Calculated properties

We ran PBEsol+DMFT on CsYMnCl6 (P312) and found that its largest local d moment surviving at long times in the paramagnet is 4.878 Bohr magnetons and its maximum equal-time d-shell moment is 4.890 Bohr magnetons. We ran PBEsol+DMFT on HfFe2B2 (I4/mmm) ((001) biaxial strain, ε_∥ = +1.5%, ε_⊥ = 0) and found that its largest local d moment surviving at long times in the paramagnet is 0.809 Bohr magnetons, its maximum equal-time d-shell moment is 1.901 Bohr magnetons and its quasiparticle mass renormalization is 1.977.